Computed values

We ran HSE06 on Ag2ZnAlTe4 (Fmm2, #42) (remark: doubtful: it includes the strain energy of another functional's geometry) and found that its energy per atom referenced to the I-4 atomic arrangement is -5.604 meV per atom.
We ran LDA on Cu2SnSiP4 (Fmm2, #42) (remark: doubtful: it includes the strain energy of another functional's geometry) and found that its energy per atom referenced to the I-4 atomic arrangement is -3.425 meV per atom.
We ran PBEsol on CuHg2GaS4 (Fmm2) and found that its energy per atom referenced to the I-4 atomic arrangement is 15.01 meV per atom.
We ran r2SCAN on AgCuHgGeTe4 (C2, #5) (ordered C2 structure) (remark: doubtful: it includes the strain energy of another functional's geometry) and found that its energy per atom referenced to the I-4 atomic arrangement is 70.91 meV per atom.
When AgLiIn2Te4 (P1, #1) is calculated with r2SCAN (remark: doubtful: it includes the strain energy of another functional's geometry), the energy per atom referenced to the I-4 atomic arrangement is 36.21 meV per atom.
When BeCu2GeS4 (Aem2, #39) is calculated with B3PW91 (remark: doubtful: it includes the strain energy of another functional's geometry), the energy per atom referenced to the I-4 atomic arrangement is 17.47 meV per atom.
When NaAgIn2Se4 (Fmm2, #42) is calculated with PBEsol, the energy per atom referenced to the I-4 atomic arrangement is 13.26 meV per atom.
When SiGeS4 (P2221, #17) is calculated with MACE-MPA-0 (machine-learned potential), the energy per atom referenced to the I-4 atomic arrangement is 3.634 meV per atom.